Computed values

[r2SCAN] Sb in place of Si at the interface of Ti5Si3(0001) on Si(111), 1.95×10¹⁴ per cm² (remark: the contact is strongly strained; the reference site may not be converged; a lone dopant may differ; an idealized interface; this method failed its lab check): segregation energy (from the interior of Si) = -1.08 eV, segregation energy (from the interior of Ti5Si3) = -0.42 eV, partition energy (inside Ti5Si3 less inside Si) = -0.65 eV
[r2SCAN with HSE06 band edges] TaIr3 on AlGaN2(10-10) (remark: this method failed its lab check): electron barrier = 1.83 eV, hole barrier = 2.35 eV
[r2SCAN with HSE06 band edges] VSb2/6H-SiC(000-1) interface (remark: this method failed its lab check): electron barrier = 0.93 eV, hole barrier = 1.98 eV
[r2SCAN] a-Hf0.8Si0.2O1.71N0.19/GaN interface (remark: a learned potential made the glass): insulator density = 7.702 g/cm³, insulator's optical permittivity = 3.926
[r2SCAN+rVV10] Pnma PtSi(100) on F-43m GaSb(110) (remark: this method failed a lab check: work of separation): work of separation = 1.56 J/m²
[r2SCAN with HSE06 band edges] TiOs/AlGaN2(0001) interface (remark: this method failed its lab check): electron barrier = 0.72 eV, hole barrier = 3.46 eV
[a dielectric-dependent hybrid + spin-orbit coupling] Ba0.5Sr0.5TiO3/KTa0.25Sb0.75O3 on Ba0.5Sr0.5TiO3(001) (remark: this method failed a lab check: barrier for electrons): electron barrier from the first layer into the second = -0.797 eV
[r2SCAN+rVV10] bilayer Nb2PdTe6 (remark: this method failed a lab check: work of separation): work of separation = 0.363 J/m²
[r2SCAN] Ti host with I solute at T = 500 K: free energy of segregation to grain boundaries = -0.471 eV, segregation energy at the deepest site = -0.555 eV, volume added per dissolved atom = 3.885 Å³
[HSE06] P in place of Ge at the interface of NiGe(001) on Ge(001), 1.03×10¹⁴ per cm² (remark: the contact is strongly strained; an idealized interface; the same calculation in r2SCAN failed its lab check): energy relative to the main interface site (in place of Ge, in the interior of Ge) = 1.03 eV, energy relative to the main interface site (in place of Ge, in the third atomic layer of Ge) = 0.14 eV, energy relative to the main interface site (in place of Ge, in the third atomic layer of NiGe) = -0.03 eV, energy relative to the main interface site (in place of Ge, in the sixth atomic layer of NiGe) = 0.00 eV, energy relative to the main interface site (in place of Ge, in the interior of NiGe) = 0.29 eV
[r2SCAN+rVV10 with HSE06 band edges] orthorhombic LaOS(110)/trigonal Pr2O2Se(0001) interface (remark: 4f levels left out): valence offset (film less substrate) = 0.49 eV, conduction offset (film less substrate) = 0.00 eV
[r2SCAN+rVV10] ZnWO4(010)/Co(0001) interface: spacing = 1.91 Å
[r2SCAN+rVV10 with HSE06 band edges] I222 Ag2BaSnS4(001) on P42/mmc PtS(101): valence offset (film less substrate) = 0.45 eV, conduction offset (film less substrate) = 0.20 eV
[r2SCAN] amorphous Ti0.7Nb0.3O2.15 on GaAs (remark: a learned potential made the glass; this method failed its lab check): insulator density = 3.270 g/cm³, insulator's optical permittivity = 4.097
[r2SCAN+rVV10 with HSE06 band edges] cubic LaAlO3(110)/monoclinic La2Si2O7(011) interface: valence offset (film less substrate) = 0.06 eV, conduction offset (film less substrate) = -2.02 eV
[r2SCAN] a-Hf0.8Zr0.2O1.22N0.52/GaN interface (remark: a learned potential made the glass): insulator density = 8.613 g/cm³, insulator's optical permittivity = 5.114